Simulation summary

Al adatom adsorbed above the outer S atomic plane of free-standing monolayer Janus 2H-WSSe
functional: r²SCAN+rVV10
remark: depends on the cell's size; the carrier is lower when delocalised; such values missed their lab check
acceptor ionization energy (0/1-): 2.28 eV
transition level ε(0/1-) measured down from the CBM: -0.43 eV
vacuum-referenced (0/-1) charge transition level: -3.38 eV